Simulation summary

amorphous La35Zr35Al30 oxide by DFT-r2SCAN (remark: a learned potential made the glass) -> static dielectric constant 19.6
melt-quenched amorphous Ti₁₃Hf₁₀.₃Si₁₀O₆₆.₇ by DFT-r2SCAN (remark: a learned potential made the glass) -> static dielectric constant 13.8